Na3AgO2(011) on a copper gallium diselenide (101) substrate, coincidence cell 2 was studied in r²SCAN+rVV10, where its work of interfacial separation equals 1.38 J/m^2, its shortest film–substrate distance equals 1.84 Å and its interface dipole (ID) equals -2.71 eV. Mg3P2O8(011) on an indium germanate (110) substrate was studied in r²SCAN+rVV10, where its work of interfacial separation equals 0.746 J/m^2, its shortest film–substrate distance equals 1.95 Å and its interface dipole (ID) equals 0.394 eV. Pnnm CuSe2(010) on P63/mmc LiNbO2(0001) was studied in r²SCAN+rVV10 (remark: this method failed a lab check: work of separation), where its work of interfacial separation equals 0.951 J/m^2. Within r²SCAN+rVV10, Fm-3m GeTe(100) on P4/nmm PbClF(001) is found to have a work of interfacial separation of 0.456 J/m^2, a shortest film–substrate distance of 3.00 Å and an interface dipole (ID) of -0.281 eV. Immm RbO(001) on I-42d CuInS2(101) was studied in r²SCAN+rVV10, where its work of interfacial separation equals 0.476 J/m^2, its shortest film–substrate distance equals 3.23 Å and its interface dipole (ID) equals -3.88 eV. Within r²SCAN+rVV10, cobalt monosilicide (111) on a uranium dinitride (111) substrate (remark: this method failed a lab check: work of separation) is found to have a work of interfacial separation of 3.14 J/m^2. Within r²SCAN+rVV10, Pnma Sb2S3(100) on I4/mmm Tb2O2Te(101) is found to have a work of interfacial separation of 0.447 J/m^2, a shortest film–substrate distance of 2.73 Å and an interface dipole (ID) of 1.10 eV. Within r²SCAN+rVV10, Pm-3m VIr3(111) on C2/c Nb2O5(100) (remark: this method failed a lab check: work of separation) is found to have a work of interfacial separation of 2.12 J/m^2. Within r²SCAN+rVV10, lanthanum hafnate (110) on a BaSiN2(010) substrate is found to have a work of interfacial separation of 0.724 J/m^2, a shortest film–substrate distance of 2.41 Å and an interface dipole (ID) of 1.36 eV. Within r²SCAN+rVV10, MgTe2O5(001) on an yttrium dititanate (110) substrate is found to have a work of interfacial separation of 0.700 J/m^2, a shortest film–substrate distance of 2.08 Å and an interface dipole (ID) of 0.138 eV. Within r²SCAN+rVV10, Ru7B3(11-20) on a ScAlN2(010) [wurtzite (10-10)] substrate (remark: this method failed a lab check: work of separation) is found to have a work of interfacial separation of 3.00 J/m^2. Within r²SCAN+rVV10, F-43m SiC(111)B on P63mc GaN(10-10) is found to have a work of interfacial separation of 3.13 J/m^2 and a shortest film–substrate distance of 1.61 Å.